Computed values

G0W0@ωB97X-D3(BJ)//ωB97X-D3(BJ) run on gaseous SbHBr, name: bromohydridoantimony (remark: not checked against measurements) finished: binding energy of the occupied level numbered 1 from the HOMO, degenerate sets counted once = 8.5 eV, binding energy of the occupied level numbered 2 from the HOMO, degenerate sets counted once = 10.1 eV, binding energy of the occupied level numbered 3 from the HOMO, degenerate sets counted once = 10.3 eV, binding energy of the occupied level numbered 4 from the HOMO, degenerate sets counted once = 10.9 eV, binding energy of the occupied level numbered 5 from the HOMO, degenerate sets counted once = 11.4 eV, binding energy of the occupied level numbered 6 from the HOMO, degenerate sets counted once = 12.6 eV
G0W0@ωB97X-D3(BJ)//ωB97X-D3(BJ) run on gaseous ZnMe2(SMe2), name: (dimethyl sulfide)dimethylzinc finished: binding energy of the occupied level numbered 1 from the HOMO, degenerate sets counted once = 8.9 eV
G0W0@ωB97X-D3(BJ)//ωB97X-D3(BJ) run on gaseous NiCpF, name: (cyclopentadienyl)fluoronickel (remark: not checked against measurements) finished: binding energy of the occupied level numbered 1 from the HOMO, degenerate sets counted once = 9.0 eV, binding energy of the occupied level numbered 2 from the HOMO, degenerate sets counted once = 10.0 eV, binding energy of the occupied level numbered 3 from the HOMO, degenerate sets counted once = 10.4 eV, binding energy of the occupied level numbered 4 from the HOMO, degenerate sets counted once = 10.4 eV, binding energy of the occupied level numbered 5 from the HOMO, degenerate sets counted once = 11.3 eV, binding energy of the occupied level numbered 6 from the HOMO, degenerate sets counted once = 11.8 eV
G0W0@ωB97X-D3(BJ)//ωB97X-D3(BJ) run on gaseous Ti(vinyl)(NMe2)3, name: tris(dimethylamido)(vinyl)titanium (remark: not checked against measurements) finished: binding energy of the occupied level numbered 1 from the HOMO, degenerate sets counted once = 8.3 eV, binding energy of the occupied level numbered 2 from the HOMO, degenerate sets counted once = 8.4 eV, binding energy of the occupied level numbered 3 from the HOMO, degenerate sets counted once = 9.1 eV, binding energy of the occupied level numbered 4 from the HOMO, degenerate sets counted once = 9.4 eV, binding energy of the occupied level numbered 5 from the HOMO, degenerate sets counted once = 11.0 eV, binding energy of the occupied level numbered 6 from the HOMO, degenerate sets counted once = 11.1 eV
G0W0@ωB97X-D3(BJ)//ωB97X-D3(BJ) run on gaseous InEt2, name: diethylindium (remark: not checked against measurements) finished: binding energy of the occupied level numbered 1 from the HOMO, degenerate sets counted once = 6.8 eV, binding energy of the occupied level numbered 2 from the HOMO, degenerate sets counted once = 8.3 eV, binding energy of the occupied level numbered 3 from the HOMO, degenerate sets counted once = 8.9 eV, binding energy of the occupied level numbered 4 from the HOMO, degenerate sets counted once = 11.3 eV, binding energy of the occupied level numbered 5 from the HOMO, degenerate sets counted once = 11.9 eV, binding energy of the occupied level numbered 6 from the HOMO, degenerate sets counted once = 12.3 eV
G0W0@ωB97X-D3(BJ)//ωB97X-D3(BJ) run on gaseous ZnMe2(NCMe), name: (acetonitrile)dimethylzinc finished: binding energy of the occupied level numbered 1 from the HOMO, degenerate sets counted once = 8.7 eV
G0W0@ωB97X-D3(BJ)//ωB97X-D3(BJ) run on gaseous SiMe(OH), name: hydroxo(methyl)silicon finished: binding energy of the occupied level numbered 1 from the HOMO, degenerate sets counted once = 8.7 eV, binding energy of the occupied level numbered 2 from the HOMO, degenerate sets counted once = 12.8 eV, binding energy of the occupied level numbered 3 from the HOMO, degenerate sets counted once = 12.9 eV, binding energy of the occupied level numbered 4 from the HOMO, degenerate sets counted once = 14.0 eV, binding energy of the occupied level numbered 5 from the HOMO, degenerate sets counted once = 14.3 eV, binding energy of the occupied level numbered 6 from the HOMO, degenerate sets counted once = 14.9 eV
G0W0@ωB97X-D3(BJ)//ωB97X-D3(BJ) run on gaseous SiMe(OEt)2, name: diethoxo(methyl)silicon (remark: not checked against measurements) finished: binding energy of the occupied level numbered 1 from the HOMO, degenerate sets counted once = 7.6 eV, binding energy of the occupied level numbered 2 from the HOMO, degenerate sets counted once = 10.5 eV, binding energy of the occupied level numbered 3 from the HOMO, degenerate sets counted once = 11.1 eV, binding energy of the occupied level numbered 4 from the HOMO, degenerate sets counted once = 11.2 eV, binding energy of the occupied level numbered 5 from the HOMO, degenerate sets counted once = 11.4 eV, binding energy of the occupied level numbered 6 from the HOMO, degenerate sets counted once = 11.5 eV
G0W0@ωB97X-D3(BJ)//ωB97X-D3(BJ) run on gaseous ZnMeF, name: fluoro(methyl)zinc finished: binding energy of the occupied level numbered 1 from the HOMO, degenerate sets counted once = 11.4 eV
G0W0@ωB97X-D3(BJ)//ωB97X-D3(BJ) run on gaseous SiF2ClBr, name: bromochlorodifluorosilane finished: binding energy of the occupied level numbered 1 from the HOMO, degenerate sets counted once = 11.9 eV, binding energy of the occupied level numbered 2 from the HOMO, degenerate sets counted once = 13.2 eV, binding energy of the occupied level numbered 3 from the HOMO, degenerate sets counted once = 13.3 eV, binding energy of the occupied level numbered 4 from the HOMO, degenerate sets counted once = 14.0 eV, binding energy of the occupied level numbered 5 from the HOMO, degenerate sets counted once = 15.8 eV, binding energy of the occupied level numbered 6 from the HOMO, degenerate sets counted once = 16.3 eV
G0W0@ωB97X-D3(BJ)//ωB97X-D3(BJ) run on gaseous GeHMe3, name: trimethylgermane finished: binding energy of the occupied level numbered 1 from the HOMO, degenerate sets counted once = 10.7 eV, binding energy of the occupied level numbered 2 from the HOMO, degenerate sets counted once = 11.2 eV, binding energy of the occupied level numbered 3 from the HOMO, degenerate sets counted once = 13.9 eV, binding energy of the occupied level numbered 4 from the HOMO, degenerate sets counted once = 14.4 eV, binding energy of the occupied level numbered 5 from the HOMO, degenerate sets counted once = 16.7 eV
G0W0@ωB97X-D3(BJ)//ωB97X-D3(BJ) run on gaseous Ni(CO)3(CNMe), name: tricarbonyl(methyl isocyanide)nickel (remark: not checked against measurements) finished: binding energy of the occupied level numbered 1 from the HOMO, degenerate sets counted once = 7.6 eV, binding energy of the occupied level numbered 2 from the HOMO, degenerate sets counted once = 8.6 eV, binding energy of the occupied level numbered 3 from the HOMO, degenerate sets counted once = 13.0 eV, binding energy of the occupied level numbered 4 from the HOMO, degenerate sets counted once = 13.5 eV, binding energy of the occupied level numbered 5 from the HOMO, degenerate sets counted once = 14.2 eV, binding energy of the occupied level numbered 6 from the HOMO, degenerate sets counted once = 15.5 eV
G0W0@ωB97X-D3(BJ)//ωB97X-D3(BJ) run on gaseous Sn(O)Me2, name: dimethyloxotin finished: binding energy of the occupied level numbered 1 from the HOMO, degenerate sets counted once = 8.9 eV
G0W0@ωB97X-D3(BJ)//ωB97X-D3(BJ) run on gaseous ClNO2, name: nitryl chloride finished: binding energy of the occupied level numbered 1 from the HOMO, degenerate sets counted once = 12.3 eV, binding energy of the occupied level numbered 2 from the HOMO, degenerate sets counted once = 12.9 eV, binding energy of the occupied level numbered 3 from the HOMO, degenerate sets counted once = 13.1 eV, binding energy of the occupied level numbered 4 from the HOMO, degenerate sets counted once = 13.3 eV, binding energy of the occupied level numbered 5 from the HOMO, degenerate sets counted once = 14.0 eV, binding energy of the occupied level numbered 6 from the HOMO, degenerate sets counted once = 19.1 eV
G0W0@ωB97X-D3(BJ)//ωB97X-D3(BJ) run on gaseous Ru(PhEt)(chd), name: (1,3-cyclohexadiene)(ethylbenzene)ruthenium (remark: not checked against measurements) finished: binding energy of the occupied level numbered 1 from the HOMO, degenerate sets counted once = 6.8 eV, binding energy of the occupied level numbered 2 from the HOMO, degenerate sets counted once = 7.0 eV, binding energy of the occupied level numbered 3 from the HOMO, degenerate sets counted once = 7.6 eV, binding energy of the occupied level numbered 4 from the HOMO, degenerate sets counted once = 7.7 eV, binding energy of the occupied level numbered 5 from the HOMO, degenerate sets counted once = 8.2 eV, binding energy of the occupied level numbered 6 from the HOMO, degenerate sets counted once = 10.2 eV
G0W0@ωB97X-D3(BJ)//ωB97X-D3(BJ) run on gaseous TeCl(OSiMe3), name: chloro(trimethylsiloxo)tellurium finished: binding energy of the occupied level numbered 1 from the HOMO, degenerate sets counted once = 8.2 eV
G0W0@ωB97X-D3(BJ)//ωB97X-D3(BJ) run on gaseous Cu(PH3), name: (phosphine)copper (remark: not checked against measurements) finished: binding energy of the occupied level numbered 1 from the HOMO, degenerate sets counted once = 5.7 eV, binding energy of the occupied level numbered 2 from the HOMO, degenerate sets counted once = 8.7 eV, binding energy of the occupied level numbered 3 from the HOMO, degenerate sets counted once = 9.0 eV, binding energy of the occupied level numbered 4 from the HOMO, degenerate sets counted once = 9.2 eV, binding energy of the occupied level numbered 5 from the HOMO, degenerate sets counted once = 9.4 eV, binding energy of the occupied level numbered 6 from the HOMO, degenerate sets counted once = 12.4 eV
G0W0@ωB97X-D3(BJ)//ωB97X-D3(BJ) run on gaseous B(OMe)3, name: trimethoxyborane finished: binding energy of the occupied level numbered 1 from the HOMO, degenerate sets counted once = 10.9 eV, binding energy of the occupied level numbered 2 from the HOMO, degenerate sets counted once = 12.0 eV, binding energy of the occupied level numbered 3 from the HOMO, degenerate sets counted once = 12.4 eV, binding energy of the occupied level numbered 4 from the HOMO, degenerate sets counted once = 12.5 eV, binding energy of the occupied level numbered 5 from the HOMO, degenerate sets counted once = 14.8 eV, binding energy of the occupied level numbered 6 from the HOMO, degenerate sets counted once = 15.2 eV
G0W0@ωB97X-D3(BJ)//ωB97X-D3(BJ) run on gaseous InMe2(NHtBu), name: (tert-butylamido)dimethylindium finished: binding energy of the occupied level numbered 1 from the HOMO, degenerate sets counted once = 8.1 eV
G0W0@ωB97X-D3(BJ)//ωB97X-D3(BJ) run on gaseous InH2(hmds), name: (bis(trimethylsilyl)amido)dihydridoindium finished: binding energy of the occupied level numbered 1 from the HOMO, degenerate sets counted once = 8.7 eV
G0W0@ωB97X-D3(BJ)//ωB97X-D3(BJ) run on gaseous BiMe, name: methylbismuth (remark: not checked against measurements) finished: binding energy of the occupied level numbered 1 from the HOMO, degenerate sets counted once = 8.0 eV, binding energy of the occupied level numbered 2 from the HOMO, degenerate sets counted once = 9.7 eV, binding energy of the occupied level numbered 3 from the HOMO, degenerate sets counted once = 10.1 eV, binding energy of the occupied level numbered 4 from the HOMO, degenerate sets counted once = 14.2 eV, binding energy of the occupied level numbered 5 from the HOMO, degenerate sets counted once = 16.5 eV, binding energy of the occupied level numbered 6 from the HOMO, degenerate sets counted once = 18.4 eV
G0W0@ωB97X-D3(BJ)//ωB97X-D3(BJ) run on gaseous InMe2(NEt2), name: (diethylamido)dimethylindium finished: binding energy of the occupied level numbered 1 from the HOMO, degenerate sets counted once = 7.6 eV
G0W0@ωB97X-D3(BJ)//ωB97X-D3(BJ) run on gaseous SiH2(NH2), name: amidodihydridosilicon (remark: not checked against measurements) finished: binding energy of the occupied level numbered 1 from the HOMO, degenerate sets counted once = 7.8 eV, binding energy of the occupied level numbered 2 from the HOMO, degenerate sets counted once = 10.7 eV, binding energy of the occupied level numbered 3 from the HOMO, degenerate sets counted once = 11.6 eV, binding energy of the occupied level numbered 4 from the HOMO, degenerate sets counted once = 12.3 eV, binding energy of the occupied level numbered 5 from the HOMO, degenerate sets counted once = 12.6 eV, binding energy of the occupied level numbered 6 from the HOMO, degenerate sets counted once = 13.8 eV
G0W0@ωB97X-D3(BJ)//ωB97X-D3(BJ) run on gaseous Sb4, name: tetraantimony finished: binding energy of the occupied level numbered 1 from the HOMO, degenerate sets counted once = 8.0 eV
G0W0@ωB97X-D3(BJ)//ωB97X-D3(BJ) run on gaseous Ru(dmbd)(CO)3, name: tricarbonyl(2,3-dimethylbutadiene)ruthenium (remark: not checked against measurements) finished: binding energy of the occupied level numbered 1 from the HOMO, degenerate sets counted once = 8.1 eV, binding energy of the occupied level numbered 2 from the HOMO, degenerate sets counted once = 9.0 eV, binding energy of the occupied level numbered 3 from the HOMO, degenerate sets counted once = 9.1 eV, binding energy of the occupied level numbered 4 from the HOMO, degenerate sets counted once = 9.2 eV, binding energy of the occupied level numbered 5 from the HOMO, degenerate sets counted once = 9.6 eV, binding energy of the occupied level numbered 6 from the HOMO, degenerate sets counted once = 11.0 eV
G0W0@ωB97X-D3(BJ)//ωB97X-D3(BJ) run on gaseous SnH2(NH2), name: amidodihydridotin (remark: not checked against measurements) finished: binding energy of the occupied level numbered 1 from the HOMO, degenerate sets counted once = 7.9 eV, binding energy of the occupied level numbered 2 from the HOMO, degenerate sets counted once = 9.8 eV, binding energy of the occupied level numbered 3 from the HOMO, degenerate sets counted once = 10.7 eV, binding energy of the occupied level numbered 4 from the HOMO, degenerate sets counted once = 11.4 eV, binding energy of the occupied level numbered 5 from the HOMO, degenerate sets counted once = 11.8 eV, binding energy of the occupied level numbered 6 from the HOMO, degenerate sets counted once = 12.4 eV
G0W0@ωB97X-D3(BJ)//ωB97X-D3(BJ) run on gaseous TaO(NH2)2, name: diamidooxotantalum (remark: not checked against measurements) finished: binding energy of the occupied level numbered 1 from the HOMO, degenerate sets counted once = 7.5 eV, binding energy of the occupied level numbered 2 from the HOMO, degenerate sets counted once = 10.2 eV, binding energy of the occupied level numbered 3 from the HOMO, degenerate sets counted once = 10.8 eV, binding energy of the occupied level numbered 4 from the HOMO, degenerate sets counted once = 11.0 eV, binding energy of the occupied level numbered 5 from the HOMO, degenerate sets counted once = 11.5 eV, binding energy of the occupied level numbered 6 from the HOMO, degenerate sets counted once = 11.5 eV
G0W0@ωB97X-D3(BJ)//ωB97X-D3(BJ) run on gaseous Mo(PhEt)2, name: bis(ethylbenzene)molybdenum (remark: not checked against measurements) finished: binding energy of the occupied level numbered 1 from the HOMO, degenerate sets counted once = 5.1 eV, binding energy of the occupied level numbered 2 from the HOMO, degenerate sets counted once = 6.1 eV, binding energy of the occupied level numbered 3 from the HOMO, degenerate sets counted once = 9.2 eV, binding energy of the occupied level numbered 4 from the HOMO, degenerate sets counted once = 9.5 eV, binding energy of the occupied level numbered 5 from the HOMO, degenerate sets counted once = 9.7 eV, binding energy of the occupied level numbered 6 from the HOMO, degenerate sets counted once = 10.0 eV
G0W0@ωB97X-D3(BJ)//ωB97X-D3(BJ) run on gaseous As(OMe)3, name: trimethoxyarsine finished: binding energy of the occupied level numbered 1 from the HOMO, degenerate sets counted once = 9.9 eV, binding energy of the occupied level numbered 2 from the HOMO, degenerate sets counted once = 10.7 eV, binding energy of the occupied level numbered 3 from the HOMO, degenerate sets counted once = 11.2 eV, binding energy of the occupied level numbered 4 from the HOMO, degenerate sets counted once = 11.7 eV, binding energy of the occupied level numbered 5 from the HOMO, degenerate sets counted once = 12.2 eV, binding energy of the occupied level numbered 6 from the HOMO, degenerate sets counted once = 13.3 eV
G0W0@ωB97X-D3(BJ)//ωB97X-D3(BJ) run on gaseous RuOF4, name: tetrafluorooxoruthenium (remark: not checked against measurements) finished: binding energy of the occupied level numbered 1 from the HOMO, degenerate sets counted once = 12.4 eV, binding energy of the occupied level numbered 2 from the HOMO, degenerate sets counted once = 14.5 eV, binding energy of the occupied level numbered 3 from the HOMO, degenerate sets counted once = 15.0 eV, binding energy of the occupied level numbered 4 from the HOMO, degenerate sets counted once = 15.4 eV, binding energy of the occupied level numbered 5 from the HOMO, degenerate sets counted once = 16.0 eV, binding energy of the occupied level numbered 6 from the HOMO, degenerate sets counted once = 16.6 eV
G0W0@ωB97X-D3(BJ)//ωB97X-D3(BJ) run on gaseous CuCl, name: copper monochloride (remark: not checked against measurements) finished: binding energy of the occupied level numbered 1 from the HOMO, degenerate sets counted once = 10.0 eV, binding energy of the occupied level numbered 2 from the HOMO, degenerate sets counted once = 10.2 eV, binding energy of the occupied level numbered 3 from the HOMO, degenerate sets counted once = 11.3 eV, binding energy of the occupied level numbered 4 from the HOMO, degenerate sets counted once = 11.9 eV, binding energy of the occupied level numbered 5 from the HOMO, degenerate sets counted once = 12.5 eV, binding energy of the occupied level numbered 6 from the HOMO, degenerate sets counted once = 23.2 eV
G0W0@ωB97X-D3(BJ)//ωB97X-D3(BJ) run on gaseous InMe(OAc), name: (acetato)(methyl)indium (remark: not checked against measurements) finished: binding energy of the occupied level numbered 1 from the HOMO, degenerate sets counted once = 7.7 eV, binding energy of the occupied level numbered 2 from the HOMO, degenerate sets counted once = 10.0 eV, binding energy of the occupied level numbered 3 from the HOMO, degenerate sets counted once = 10.6 eV, binding energy of the occupied level numbered 4 from the HOMO, degenerate sets counted once = 10.7 eV, binding energy of the occupied level numbered 5 from the HOMO, degenerate sets counted once = 11.0 eV, binding energy of the occupied level numbered 6 from the HOMO, degenerate sets counted once = 12.6 eV